DFT results

With PET-OMat-S (machine-learned potential), we obtain for InHgBi2P2 (space group Pm) (remark: without LO-TO splitting) a highest Γ-point phonon frequency of 223 cm-1.
Calculations on HgNi (space group Pm-3m) with vdW-DF2 (remark: without LO-TO splitting) yield a highest Γ-point phonon frequency of 126 cm-1.